First-principles data

| crystal | space group | case | theory | ²⁷Al C_Q [MHz] | net spin within the atom's Voronoi cell [electrons] |
|---|---|---|---|---|---|
| wurtzite AlN | P63mc | Mn on Al's site, charge -1, spin 5/2, about C3v symmetry, nucleus: Al with 4 N at 1.85 to 1.90 Å, 3.09 Å from the atom with the most spin, mean of 3 alike | r2SCAN on HSE06 geometries | -2.53 | 0.007 |
| α-alumina | No. 167 | Zn_Al–Mg_Al, charge +1, spin 3/2, about C1 symmetry, nucleus: Al with 6 O at 1.83 to 1.99 Å, 6.6 Å from the atom with the most spin | r2SCAN on HSE06 geometries | -2.45 | -0.006 |